{"compound": "TiRuO4", "space_group": "Cmmm", "system": "(010) surface, ending in O over TiRuO2", "method": "r2SCAN", "local moment on the ruthenium atoms nearest the surface [μ_B]": 1.15}
{"compound": "zircon-type terbium chromate(V)", "system": "(110) face, terminated by 2 O over TbCr, pattern: 1 of 2 that end so", "method": "r2SCAN", "remark": "4f moments left out", "local moment on the chromium atoms nearest the surface [μ_B]": 0.39}
{"compound": "TiNbSn", "space_group": "Cmcm", "system": "(021) surface, ending in Sn over Nb", "method": "r2SCAN", "local moment on the titanium atoms nearest the surface [μ_B]": 0.83}
{"compound": "Ga₂Fe₅Si", "space_group": "I4/mmm", "system": "(101) face, terminated by a half layer of Fe over a half layer of Si, a half layer of Fe and Ga", "method": "r2SCAN", "local moment on the iron atoms nearest the surface [μ_B]": 2.75}
{"compound": "CoCrO₄ (cobalt chromate)", "space_group": "Cmcm", "system": "(011) face, terminated by 4 O over Cr", "method": "r²SCAN+U", "local moment on the cobalt atoms nearest the surface [μ_B]": 2.49}
{"compound": "LiYbO2", "space_group": "I41/amd", "system": "(101) surface, ending in Li2O2 over Yb2O", "method": "r2SCAN", "local moment on the ytterbium atoms nearest the surface [μ_B]": 0.90}
{"compound": "Co₂NbB", "space_group": "P2₁/c", "system": "(001) face, terminated by Nb over B", "method": "r2SCAN", "local moment on the cobalt atoms nearest the surface [μ_B]": 1.43}
{"compound": "RuAs", "space_group": "Pnma", "system": "(100) surface, ending in half a plane of Ru over As", "method": "r2SCAN", "local moment on the ruthenium atoms nearest the surface [μ_B]": 0.27}